Computed values

CeFe2H6 (P6/mmm); r2SCAN; d_NN(Fe–H) 1.70 Å; d_NN(Ce–H) 2.48 Å
Ca8In2SiN4 (Ibam); r2SCAN shifted to the HSE06 gap; long-wavelength refractive index 4.23; electronic contribution to the dielectric constant 17.9; 589 nm refractive index 2.75; Δn (long-wavelength limit) 0.104; birefringence at 589 nm 0.700; direct absorption onset at α = 1 μm⁻¹ 0.60 eV
HfV4Mn5 (P4/mmm); r2SCAN; d ln μ/d ln V of the magnetic moment μ 1.61; bulk modulus of elasticity 82.7 GPa
BaPdZn (P213); r2SCAN; Ba 5p orbital occupancy per atom 6.0; occupied Ba 5p band centre relative to E_F -14.15 eV; Pd 4d orbital occupancy per atom 9.7; occupied Pd 4d band centre relative to E_F -3.02 eV; Zn 3d orbital occupancy per atom 10; occupied Zn 3d band centre relative to E_F -7.26 eV
CrCoRu (P21/m); r2SCAN+SOC; magnetocrystalline anisotropy constant 0.48 MJ/m³; anisotropy energy E_ani 0.056 meV per magnetic atom; μ₀M_spin 0.07 T
Mg3Pd2Sn (P4/mmm); r2SCAN (remark: metallic, and in good metals electrons carry most of the heat); bulk modulus divided by modulus of rigidity 3.62; compressional wave velocity 4.01 km/s; shear wave velocity 1.80 km/s; average speed of sound 2.03 km/s; T_D 230 K; minimum lattice thermal conductivity κ_min 0.61 W m⁻¹ K⁻¹
Sn4BiSb5 (I4/mmm); r2SCAN+rVV10; plasma energy ħω_p 7.65 eV; rms electron group velocity at E_F 12.8 ×10⁵ m/s; ρ_0 × λ 11.6 ×10⁻¹⁶ Ω m²; smallest principal plasma frequency 7.42 eV; largest intraband plasma frequency 8.09 eV; product of resistivity and electron mean free path along the most favourable axis 11.3 ×10⁻¹⁶ Ω m²
Sc2InAlC (P4/mmm); r2SCAN; optical dielectric constant (real part, 633 nm) 3.4; imaginary part of the dielectric constant at a wavelength of 633 nm 22
ZnCrIrO6 (P42nm); r2SCAN; worst-axis resistivity scaling figure of merit ρ_0 × λ 860 ×10⁻¹⁶ Ω m²
MnNbRhSe4 (Cm); r2SCAN; magnetic moment per atom 0.00 μB per atom
MgHfSn2 (R-3m); r2SCAN; mean atomic volume 22.7 Å3/atom
Sr2Au2Bi (Immm); r2SCAN+rVV10; L* (CIELAB colour) 79; colour parameter a* -5; CIELAB b* 2; chroma (C*_ab) 6